{"formula": "Al3Rb2", "sg": "I4/mmm, #139", "xc": "MACE-MPA-0 (machine-learned potential)", "G_VRH [GPa]": 11.37, "Hill-averaged Young's modulus [GPa]": 27.88, "single-crystal elastic constant C11 [GPa]": 48.62, "single-crystal elastic constant C12 [GPa]": 6.43, "single-crystal elastic constant C13 [GPa]": 8.01, "single-crystal elastic constant C33 [GPa]": 20.95}
{"formula": "L21 Au2InZr", "xc": "r2SCAN+SOC", "electronic density of states near the Fermi level (within about 0.4 eV) [states/eV per atom]": 0.332}
{"formula": "Ba3O7Ru2", "sg": "I4/mmm, #139", "case": "point defect V_Ba⁰ (9-fold site), supercell size: 24 atoms, reference: pure elements", "xc": "DFT-PBEsol", "remark": "doubtful", "energy of formation [eV]": 5.36}
{"formula": "infinite-layer CuO2Sr", "sg": "P4/mmm, #123", "case": "point defect Mo_Sr, 1 out of 8", "xc": "r2SCAN+D3(BJ)", "electronic density of states near the Fermi level (within about 0.4 eV) [states/eV per atom]": 0.155, "spin polarisation of the electronic states near the Fermi level [%]": 3.50}